DFT results

r²SCAN+rVV10 gives HfO2 (polar orthorhombic, No. 29) doped with Mg and Mo on 3.12% and 3.12% of the cation sites respectively (σ = 0, single SQS configuration, Hf30MgMoO64) (remark: not checked against measurements) a bulk modulus (Voigt–Reuss–Hill average) of 213 GPa and a Hill-averaged shear modulus of 115 GPa.
LAK on r²SCAN geometries predicts that a Zn atom (bonded to 4 O; 3.46 Å from the defect) at an O vacancy holding one H (charge +1; as H on metal; the missing O was bonded to 1 In, 1 Ga and 2 Zn; nearest metals Ga at 1.8 Å, Zn at 2.2 Å, In at 2.5 Å, Zn at 2.9 Å and Ga at 3.2 Å) in a-In–Ga–Zn–O with cation ratio In:Ga:Zn = 1:1:2 (remark: such values missed their lab check; a learned potential made the glass; the sign means little, as η is near 1) has a ⁶⁷Zn quadrupole coupling constant (C_Q) of 17.6 MHz.
DD-RSH-CAM gives Pd at the Al position in Al7BN8 [Cm, no. 8] (ordered alloy, Wyckoff position 4b, coordinated by 4 N at an average distance of 1.90 Å) (remark: less sure for a partly filled d or f shell) a charge-state transition level (4+/3+) referenced to the VBM of 0.39 eV, a charge-state transition level (4+/3+) under the CBM of 5.51 eV, a charge-state transition level (3+/2+) referenced to the VBM of 1.04 eV, a charge-state transition level (3+/2+) under the CBM of 4.86 eV, a charge-state transition level (2+/0) referenced to the VBM of 2.00 eV and a charge-state transition level (2+/0) under the CBM of 3.89 eV.
HSE06 hybrid DFT gives substitutional In on the Si site near the a-SiO2/a-InGaZnO4 interface, model 2 (interface 1, depth 1.6 Å into a-SiO2, 4 oxygen neighbors) (remark: one site in one model; shallow levels aren't counted) a stable defect charge from VBM to CBM of amorphous InGaZnO4 of -1 e.
r2SCAN meta-GGA predicts that a Zn atom (bonded to 4 O; 3.59 Å from the defect) (the lower in shift of 2 such) at an O vacancy (charge +2; the missing O was bonded to 1 In and 3 Zn; nearest metals Zn at 2.4 Å, Zn at 2.5 Å, Zn at 2.7 Å, Zn at 3.1 Å and In at 3.1 Å) in amorphous indium-zinc oxide (1:5 In:Zn) (remark: not checked against measurements; a learned potential made the glass; includes a lasting rearrangement of the glass; without the cell's charged background, about 0.2 eV higher per unit of positive charge; with the core hole its sign may differ) has an initial-state Zn 1s core-level binding energy shift relative to the Zn average in the defect-free film of 0.28 eV and a defect-induced initial-state shift in the Zn 1s binding energy of the same atom of 0.17 eV.
r²SCAN+rVV10 on rescaled rev-vdW-DF2 geometries gives interstitial H in the subsurface region of the Si-terminated h-MoSi2(10-11) surface (7 H* per cell, areal density 9.8 nm⁻², weakest-binding one moved to its minimum-energy site in the first 2.15 Å under the surface, other H* staying adsorbed) (remark: the same calculation in rev-vdW-DF2 missed its lab check on pure metals) an E − E(H on surface) of 1.23 eV.
r2SCAN meta-GGA gives Sn at the Ga position next to C at the As position in zinc-blende gallium(III) arsenide (charge 0, C3v symmetry, atom: the defect's C, with 3 Ga and 1 Sn as neighbours) an Einstein wavenumber ν̃_E in the stiffest direction with the remaining atoms held fixed of 539 1/cm, a ν̃_E (intermediate-stiffness axis, all other atoms fixed) of 539 1/cm and an Einstein-oscillator wavenumber ν̃_E for one atom vibrating along its axis of smallest force constant in an otherwise rigid lattice of 530 1/cm.
PBE0-D3(BJ)//ωB97X-D3(BJ) gives the electron-induced ion-pair dissociation of gaseous SnCl3(NiPr2) into the SnCl3⁻ anion and a rearranged NiPr2⁺ cation (remark: not checked against measurements) a thermochemical threshold E_th(0 K) of 3.03 eV.